| formula | symmetry | system | functional | result |
|---|---|---|---|---|
| rhombohedral ordered Mg0.5Zn0.5Se | R3m, #160 | Bi on the Se site (Bi_Se) (next to 3 Mg and 1 Zn), on 1 of 14 sublattice sites | DFT-LDA | lattice constant a 4.051 Å; lattice constant c 20.30 Å; mean distance from the doped site to its 4 nearest neighbours 2.711 Å; change in volume per atom 2.326 % |
| SnAg3 | - | thin (100)-oriented layer, around 7 angstroms thick, outermost silver swapped out for copper | GGA-PBE | work function 4.34 eV |